DFT results

Formula	Symmetry	Functional	Heat of formation [eV per atom]
orthorhombic Y₇Zn₃	Amm2	r²SCAN	-0.13